First-principles data

Calculations on monoclinic AlGaInSb3 in Cm, #8 (+1.5% strain applied along the [001] axis) with TPSSh yield a calculated band gap of 0.86 eV.
Calculations on KOsF6 in R-3 with DD-r2SCANH yield a calculated band gap of 6.96 eV.